First-principles data

At the r²SCAN level, the non-polar Pbcn phase of Hf0.5Zr0.5O2 with 3.12% of the cations replaced by In and 3.12% by Ta (zero pressure, one Hf15Zr15InTaO64 SQS) (remark: not checked against measurements) shows a shortest edge length of the pseudo-cubic unit cell of 4.940 Å, an intermediate pseudo-cubic cell parameter of 5.227 Å and a length of the longest pseudocubic cell edge of 5.735 Å.
At the DFT-LDA level, P42/nmc-phase Hf0.5Zr0.5O2 whose cation sites are 6.25% Ca and whose O sites are 3.12% vacant, the vacancies compensating the dopant (coherent with the (111) plane of the polar phase at +2% biaxial strain, in its own most stable orientation, one SQS supercell (Hf15Zr15Ca2O62)) (remark: not checked against measurements; the tetragonal cell is distorted, and is tetragonal only on average) shows a shortest edge length of the pseudo-cubic unit cell of 5.069 Å, an intermediate pseudo-cubic cell parameter of 5.075 Å and a length of the longest pseudocubic cell edge of 5.152 Å.
According to GGA-PBEsol, antipolar orthorhombic (Pbca) Hf0.5Zr0.5O2 with Mg on 3.12% of the cation sites and compensating vacancies on 1.56% of the O sites (clamped to the polar phase's (111) plane at -3% biaxial strain, in its own lowest orientation, one quasi-random Zr16Hf15MgO63 cell) (remark: not checked against measurements) has a shortest edge length of the pseudo-cubic unit cell of 4.963 Å, an intermediate pseudo-cubic cell parameter of 5.024 Å and a length of the longest pseudocubic cell edge of 5.171 Å.
At the HSE level, P42/nmc-phase ZrO2 with 6.25% O-site vacancies left uncompensated (unstrained Zr32O60 supercell) (remark: not checked against measurements) shows a shortest edge length of the pseudo-cubic unit cell of 5.062 Å, an intermediate pseudo-cubic cell parameter of 5.062 Å and a length of the longest pseudocubic cell edge of 5.174 Å.
At the r2SCAN+rVV10 level, P42/nmc-phase Hf0.5Zr0.5O2 whose cation sites are 12.5% La and whose O sites are 3.12% vacant, the vacancies compensating the dopant (coherent with the (001) plane of the polar phase at -2% biaxial strain, in its own most stable orientation, one SQS supercell (Hf14Zr14La4O62)) (remark: not checked against measurements; the tetragonal cell is distorted, and is tetragonal only on average) shows a shortest edge length of the pseudo-cubic unit cell of 5.009 Å, an intermediate pseudo-cubic cell parameter of 5.182 Å and a length of the longest pseudocubic cell edge of 5.227 Å.
At the r2SCAN+rVV10 level, Cd:HfO2 in the antipolar Pbca phase, 3.12 cation% Cd, with compensating V_O on 1.56% of O sites (zero pressure, one Hf31CdO63 SQS) (remark: not checked against measurements) shows a shortest edge length of the pseudo-cubic unit cell of 4.992 Å, an intermediate pseudo-cubic cell parameter of 5.067 Å and a length of the longest pseudocubic cell edge of 5.224 Å.
According to HSE, the P21/c monoclinic phase of Hf0.5Zr0.5O2 with Ce dopants occupying 12.5% of cation sites (zero pressure, one Hf14Zr14Ce4O64 SQS) (remark: not checked against measurements) has a shortest edge length of the pseudo-cubic unit cell of 5.197 Å, an intermediate pseudo-cubic cell parameter of 5.211 Å and a length of the longest pseudocubic cell edge of 5.373 Å.
At the GGA-PBEsol level, tetragonal (P42/nmc) HfO2 with uncompensated vacancies on 1.56% of the O sites (clamped to the polar phase's (111) plane at +2% biaxial strain, in its own lowest orientation, Hf32O63 cell) (remark: not checked against measurements; the tetragonal cell is distorted, and is tetragonal only on average) shows a shortest edge length of the pseudo-cubic unit cell of 5.072 Å, an intermediate pseudo-cubic cell parameter of 5.076 Å and a length of the longest pseudocubic cell edge of 5.193 Å.
At the DFT-LDA level, Gd-doped monoclinic HfO2 (P21/c) with Gd on 6.25% of cation sites and charge-compensating vacancies on 1.56% of O sites (coherent with the (001) plane of the polar phase at +2% biaxial strain, in its own most stable orientation, one SQS supercell (Hf30Gd2O63)) (remark: not checked against measurements) shows a shortest edge length of the pseudo-cubic unit cell of 5.095 Å, an intermediate pseudo-cubic cell parameter of 5.107 Å and a length of the longest pseudocubic cell edge of 5.303 Å.
According to r2SCAN+rVV10, Mg-doped monoclinic ZrO2 (P21/c) with Mg on 9.38% of cation sites and charge-compensating vacancies on 4.69% of O sites (zero pressure, one Zr29Mg3O61 SQS) (remark: not checked against measurements) has a shortest edge length of the pseudo-cubic unit cell of 5.146 Å, an intermediate pseudo-cubic cell parameter of 5.180 Å and a length of the longest pseudocubic cell edge of 5.296 Å.
At the r²SCAN level, the monoclinic P21/c phase of HfO2 with 3.12% uncompensated vacancies on the O sublattice (clamping: polar-phase (001) plane at -2% biaxial strain, orientation: lowest in energy for this phase, cell: Hf32O62) (remark: not checked against measurements) shows a shortest edge length of the pseudo-cubic unit cell of 4.927 Å, an intermediate pseudo-cubic cell parameter of 5.140 Å and a length of the longest pseudocubic cell edge of 5.351 Å.
According to r²SCAN, monoclinic (P21/c) HfO2 with La on 6.25% of the cation sites and Nb on 6.25% of the cation sites (clamped to the polar phase's (001) plane at 0% biaxial strain, in its own lowest orientation, one quasi-random Hf28La2Nb2O64 cell) (remark: not checked against measurements) has a shortest edge length of the pseudo-cubic unit cell of 5.070 Å, an intermediate pseudo-cubic cell parameter of 5.276 Å and a length of the longest pseudocubic cell edge of 5.304 Å.
At the DFT-LDA level, Mg:HfO2 in the antipolar Pbca phase, 3.12 cation% Mg, with compensating V_O on 1.56% of O sites (coherent with the (001) plane of the polar phase at +3% biaxial strain, in its own most stable orientation, one SQS supercell (Hf31MgO63)) (remark: not checked against measurements) shows a shortest edge length of the pseudo-cubic unit cell of 4.831 Å, an intermediate pseudo-cubic cell parameter of 5.124 Å and a length of the longest pseudocubic cell edge of 5.329 Å.
According to r2SCAN+rVV10, monoclinic (P21/c) HfO2 with Y on 12.5% of the cation sites, Ti on 6.25% of the cation sites and compensating vacancies on 3.12% of the O sites (stress-free, one quasi-random Hf26Y4Ti2O62 cell) (remark: not checked against measurements) has a shortest edge length of the pseudo-cubic unit cell of 5.136 Å, an intermediate pseudo-cubic cell parameter of 5.204 Å and a length of the longest pseudocubic cell edge of 5.258 Å.
According to r2SCAN+rVV10, (Gd, Ta):Hf0.5Zr0.5O2, antipolar orthorhombic Pbca, Gd/(all cations) = 12.5%, Ta/(all cations) = 12.5% (zero pressure, one Hf12Zr12Gd4Ta4O64 SQS) (remark: not checked against measurements) has a shortest edge length of the pseudo-cubic unit cell of 5.041 Å, an intermediate pseudo-cubic cell parameter of 5.097 Å and a length of the longest pseudocubic cell edge of 5.256 Å.
At the GGA-PBEsol level, Hf0.5Zr0.5O2 in the non-polar Pbcn phase with W substituting on 12.5% of cation sites and cation vacancies on 6.25% of cation sites compensating the charge (zero pressure, one Zr14Hf12W4O64 SQS) (remark: not checked against measurements) shows a shortest edge length of the pseudo-cubic unit cell of 4.976 Å, an intermediate pseudo-cubic cell parameter of 5.112 Å and a length of the longest pseudocubic cell edge of 5.410 Å.